Simulation summary

* oxygen vacancy (V_O) close to the interface between amorphous SiO2 and amorphous InGaZnO4 (model 2), 1.8 Å into the amorphous SiO2 from interface 1, total charge 0, reaction: Si-Si + H2 → Si-H + H-Si: r²SCAN + harmonic transition-state theory (remark: one path at one site in one model; only H's modes are counted; no tunnelling; not checked against measurements) forward kinetic isotope effect, kH/kD, at 125 °C 2.0, forward kinetic isotope effect, kH/kD, at 400 °C 2.0, kH/kD for the reverse reaction at 125 °C 2.8, kH/kD for the reverse reaction at 400 °C 2.0
* missing O atom near the interface of amorphous HfO2 with amorphous In2O3, 0.6 Å into the amorphous In2O3 from interface 1, total charge 0, reaction: the O vacancy + H2 → 2 H on its cations: r²SCAN + harmonic transition-state theory (remark: one path at one site in one model; only H's modes are counted; no tunnelling; not checked against measurements) forward kinetic isotope effect, kH/kD, at 125 °C 4.8, forward kinetic isotope effect, kH/kD, at 400 °C 2.9, kH/kD for the reverse reaction at 125 °C 2.0, kH/kD for the reverse reaction at 400 °C 1.6
* missing O atom near the interface of amorphous Al2O3 with amorphous In3GaZn2O8, 0.4 Å into the amorphous In3GaZn2O8 from interface 1, total charge +1, reaction: H in the O vacancy → the vacancy + H on a nearby anion: r²SCAN + harmonic transition-state theory (remark: one path at one site in one model; only H's modes are counted; no tunnelling; not checked against measurements) forward kinetic isotope effect, kH/kD, at 125 °C 2.0, forward kinetic isotope effect, kH/kD, at 400 °C 1.7, kH/kD for the reverse reaction at 125 °C 5.2, kH/kD for the reverse reaction at 400 °C 2.8
* Si dangling bond with two Si and one O back bonds near the interface of Si(001) with a HfO2/SiO2 stack, 0.5 Å into the Si from interface 4, the lower (001) face of Si against SiO2, total charge +1, reaction: Si-H + H on an anion → bare Si + H2: r²SCAN + harmonic transition-state theory (remark: one path at one site in one model; the reactants have a lower arrangement; only H's modes are counted; no tunnelling; the same calculation in HSE06 missed its lab check) forward kinetic isotope effect, kH/kD, at 125 °C 5.9, forward kinetic isotope effect, kH/kD, at 400 °C 3.0
* an N dangling bond (backed by three Ga) near the interface of Al2O3 on Al0.25Ga0.75N(0001), 1.0 Å into the Al0.25Ga0.75N from interface 2, the N face, (000-1), of Al0.25Ga0.75N against Al2O3, total charge +1, reaction: among the atoms of N-H + H on an anion, a step that breaks N-H and O-H and forms N-H and O-H: r²SCAN + harmonic transition-state theory (remark: one path at one site in one model; a more direct path may be much lower; a higher saddle may be missing; only H's modes are counted; no tunnelling; not checked against measurements) forward kinetic isotope effect, kH/kD, at 125 °C 1.6, forward kinetic isotope effect, kH/kD, at 400 °C 1.5, kH/kD for the reverse reaction at 125 °C 1.6, kH/kD for the reverse reaction at 400 °C 1.5
* missing O atom near the interface of amorphous HfO2 with amorphous InGa3Zn2O8, 5.5 Å into the amorphous HfO2 from interface 2, total charge +2, reaction: H in the O vacancy + H on a nearby anion → the vacancy + H2: r²SCAN + harmonic transition-state theory (remark: one path at one site in one model; only H's modes are counted; no tunnelling; not checked against measurements) forward kinetic isotope effect, kH/kD, at 125 °C 2.2, forward kinetic isotope effect, kH/kD, at 400 °C 1.7
* N(Ga)2(Al) dangling-bond defect near the interfaces of Si3N4 with the polar faces of Al0.25Ga0.75N, 0.8 Å into the Al0.25Ga0.75N from interface 2, the N face, (000-1), of Al0.25Ga0.75N against Si3N4, total charge +1, reaction: N-H + H on an anion → bare N + H2: r²SCAN + harmonic transition-state theory (remark: one path at one site in one model; an end point may not be fully relaxed; the path dips below its start; more than one step, with one saddle converged; a lower spin state wasn't relaxed; only H's modes are counted; no tunnelling; not checked against measurements) forward kinetic isotope effect, kH/kD, at 125 °C 12.4, forward kinetic isotope effect, kH/kD, at 400 °C 4.2
* SiO2 on Si0.75Ge0.25(001) strained to the silicon lattice, Si dangling bond (backed by two Si and one Ge, a model of the Pb1 centre) near the interface, 1.0 Å into the Si0.75Ge0.25 from interface 1, total charge 0, reaction: Si• + HCl → Si-Cl + H: r²SCAN + harmonic transition-state theory (remark: one path at one site in one model; a route with other bond changes is lower; only H's modes are counted; no tunnelling; not checked against measurements) forward kinetic isotope effect, kH/kD, at 125 °C 4.3, forward kinetic isotope effect, kH/kD, at 400 °C 2.4, kH/kD for the reverse reaction at 125 °C 1.3, kH/kD for the reverse reaction at 400 °C 1.4
* an O vacancy near the interface of amorphous Al2O3 on amorphous InGaZn4O7, 2.6 Å into the amorphous InGaZn4O7 from interface 2, total charge +2, reaction: H in the O vacancy + H on a nearby anion → the vacancy + H2: r²SCAN + harmonic transition-state theory (remark: one path at one site in one model; the reactants have a lower arrangement; only H's modes are counted; no tunnelling; not checked against measurements) forward kinetic isotope effect, kH/kD, at 125 °C 3.1, forward kinetic isotope effect, kH/kD, at 400 °C 2.2
* a regular O atom near the interface of amorphous Al2O3 on amorphous InGa3Zn2O8, 1.2 Å into the amorphous Al2O3 from interface 1, total charge +1, reaction: O-H → H on another O, sought towards the channel's middle: r²SCAN + harmonic transition-state theory (remark: one path at one site in one model; the reactants have a lower arrangement; only H's modes are counted, with one too many at the saddle; no tunnelling; not checked against measurements) forward kinetic isotope effect, kH/kD, at 125 °C 1.3, forward kinetic isotope effect, kH/kD, at 400 °C 1.2
* an O vacancy near the interface of orthorhombic Hf0.5Zr0.5O2(100) on amorphous Al2O3, 0.7 Å into the amorphous Al2O3 from interface 1, total charge +2, reaction: H in the O vacancy + H on a nearby anion → the vacancy + H2: r²SCAN + harmonic transition-state theory (remark: one path at one site in one model; the reactants have a lower arrangement; only H's modes are counted; no tunnelling; not checked against measurements) forward kinetic isotope effect, kH/kD, at 125 °C 2.9, forward kinetic isotope effect, kH/kD, at 400 °C 2.0
* regular Hf-O bond near the a-HfO2/a-InGaZn4O7 interface, 0.9 Å into the amorphous HfO2 from interface 1, total charge 0, reaction: Hf-O + H2 → Hf-H + H-O: r²SCAN + harmonic transition-state theory (remark: one path at one site in one model; the reactants have a lower arrangement; only H's modes are counted; no tunnelling; not checked against measurements) forward kinetic isotope effect, kH/kD, at 125 °C 2.2, forward kinetic isotope effect, kH/kD, at 400 °C 1.9
* Si dangling bond back-bonded to three O atoms near the interface of SiO2 on Si0.5Ge0.5(001) strained to Si, 3.6 Å into the amorphous SiO2 from interface 2, total charge 0, reaction: Si• + H2 → Si-H + H: r²SCAN + harmonic transition-state theory (remark: one path at one site in one model; only H's modes are counted; no tunnelling; the same calculation in HSE06 missed its lab check) forward kinetic isotope effect, kH/kD, at 125 °C 5.1, forward kinetic isotope effect, kH/kD, at 400 °C 3.0, kH/kD for the reverse reaction at 125 °C 2.3, kH/kD for the reverse reaction at 400 °C 1.8
* near-interface N-Si2 dangling bond in the Si3N4/Si(001) system, 1.6 Å into the amorphous Si3N4 from interface 1, total charge 0, reaction: N-H + H′2 → N-H′ + HH′: r²SCAN + harmonic transition-state theory (remark: one path at one site in one model; more than one step, with one saddle converged; only H's modes are counted; no tunnelling; not checked against measurements) forward kinetic isotope effect, kH/kD, at 125 °C 2.8, forward kinetic isotope effect, kH/kD, at 400 °C 2.3, kH/kD for the reverse reaction at 125 °C 2.8, kH/kD for the reverse reaction at 400 °C 2.3
* silicon dangling bond back-bonded to one silicon and two germanium atoms near the interface of HfO2/SiO2 on Si0.75Ge0.25(001) biaxially strained to match silicon, 0.6 Å into the Si0.75Ge0.25 from interface 4, the lower (001) face of Si0.75Ge0.25 against SiO2, total charge 0, reaction: Si-H + H′2 → Si-H′ + HH′: r²SCAN + harmonic transition-state theory (remark: one path at one site in one model; only H's modes are counted; no tunnelling; the same calculation in HSE06 missed its lab check) forward kinetic isotope effect, kH/kD, at 125 °C 4.5, forward kinetic isotope effect, kH/kD, at 400 °C 2.8, kH/kD for the reverse reaction at 125 °C 4.5, kH/kD for the reverse reaction at 400 °C 2.8
* vacant N site near the boundary between Al2SiO5 and GaN(0001), 1.5 Å into the GaN from interface 1, the Ga face, (0001), of GaN against Al2SiO5, total charge +2, reaction: H in the N vacancy → the vacancy + H on a nearby anion: r²SCAN + harmonic transition-state theory (remark: one path at one site in one model; only H's modes are counted; no tunnelling; not checked against measurements) forward kinetic isotope effect, kH/kD, at 125 °C 1.7, forward kinetic isotope effect, kH/kD, at 400 °C 1.5, kH/kD for the reverse reaction at 125 °C 5.4, kH/kD for the reverse reaction at 400 °C 2.7
* regular Si-O bond near the a-La2O3/a-SiO2 interface, 2.7 Å into the amorphous SiO2 from interface 1, total charge 0, reaction: Si-O + H2O → Si-OH + H-O: r²SCAN + harmonic transition-state theory (remark: one path at one site in one model; more than one step, with one saddle converged; only H's modes are counted, with one too many at the saddle; no tunnelling; not checked against measurements) forward kinetic isotope effect, kH/kD, at 125 °C 1.0, forward kinetic isotope effect, kH/kD, at 400 °C 1.0, kH/kD for the reverse reaction at 125 °C 0.9, kH/kD for the reverse reaction at 400 °C 0.9
* a regular C-C bond near the interface of SiO2 on the polar faces of 4H-SiC (model 4), 1.1 Å into the 4H-SiC from interface 1, the Si face, (0001), of 4H-SiC against SiO2, total charge +1, reaction: among the atoms of C-H-C, a step that breaks C-H and forms C-C and O-H: r²SCAN + harmonic transition-state theory (remark: one path at one site in one model; a more direct path may be much lower; only H's modes are counted; no tunnelling; not checked against measurements) forward kinetic isotope effect, kH/kD, at 125 °C 2.7, forward kinetic isotope effect, kH/kD, at 400 °C 2.0
* missing O atom near the interface of amorphous HfO2 with amorphous SiO2, 1.5 Å into the amorphous SiO2 from interface 1, total charge +1, reaction: H in the O vacancy → the vacancy + H on a nearby anion: r²SCAN + harmonic transition-state theory (remark: one path at one site in one model; more than one step, with one saddle converged; only H's modes are counted; no tunnelling; not checked against measurements) forward kinetic isotope effect, kH/kD, at 125 °C 2.0, forward kinetic isotope effect, kH/kD, at 400 °C 1.7, kH/kD for the reverse reaction at 125 °C 3.8, kH/kD for the reverse reaction at 400 °C 2.4
* N vacancy near the Si3N4/polar-GaN interfaces, 1.4 Å into the amorphous Si3N4 from interface 2, the N face, (000-1), of GaN against Si3N4, total charge +2, reaction: H in the N vacancy → the vacancy + H on a nearby anion: r²SCAN + harmonic transition-state theory (remark: one path at one site in one model; only H's modes are counted; no tunnelling; not checked against measurements) forward kinetic isotope effect, kH/kD, at 125 °C 2.6, forward kinetic isotope effect, kH/kD, at 400 °C 1.8, kH/kD for the reverse reaction at 125 °C 5.2, kH/kD for the reverse reaction at 400 °C 2.7
* oxygen vacancy near the HfO2/Si(001) interface, 0.3 Å into the amorphous HfO2 from interface 1, the upper (001) face of Si against HfO2, total charge 0, reaction: among the atoms of the O vacancy + H2, a step that breaks Si-H, Si-H and O-Hf and forms Si-H and Si-H: r²SCAN + harmonic transition-state theory (remark: one path at one site in one model; a more direct path may be much lower; only H's modes are counted, with one too many at the saddle; no tunnelling; not checked against measurements) forward kinetic isotope effect, kH/kD, at 125 °C 1.7, forward kinetic isotope effect, kH/kD, at 400 °C 1.3, kH/kD for the reverse reaction at 125 °C 1.6, kH/kD for the reverse reaction at 400 °C 1.3
* •Ge≡O3 defect near the GeO2/Ge(001) interface, 3.7 Å into the amorphous GeO2 from interface 2, total charge +1, reaction: Ge-H + H on an anion → bare Ge + H2: r²SCAN + harmonic transition-state theory (remark: one path at one site in one model; only H's modes are counted; no tunnelling; not checked against measurements) forward kinetic isotope effect, kH/kD, at 125 °C 3.2, forward kinetic isotope effect, kH/kD, at 400 °C 2.0
* an O vacancy near the interface of amorphous HfO2 on amorphous InGaZnO4, 6.7 Å into the amorphous InGaZnO4 from interface 2, total charge 0, reaction: the O vacancy + H2 → 2 H on its cations: r²SCAN + harmonic transition-state theory (remark: one path at one site in one model; may include a change elsewhere in the stack; the reactants have a lower arrangement; only H's modes are counted; no tunnelling; not checked against measurements) forward kinetic isotope effect, kH/kD, at 125 °C 3.4, forward kinetic isotope effect, kH/kD, at 400 °C 2.5
* O vacancy in the interfacial region between an amorphous Al2O3 film and the ZnO(11-20) substrate, 0.5 Å into the ZnO from interface 1, total charge 0, reaction: the O vacancy + H2 → 2 H on its cations: r²SCAN + harmonic transition-state theory (remark: one path at one site in one model; the H2 is bound to the site; only H's modes are counted; no tunnelling; not checked against measurements) forward kinetic isotope effect, kH/kD, at 125 °C 3.7, forward kinetic isotope effect, kH/kD, at 400 °C 2.4, kH/kD for the reverse reaction at 125 °C 2.0, kH/kD for the reverse reaction at 400 °C 1.6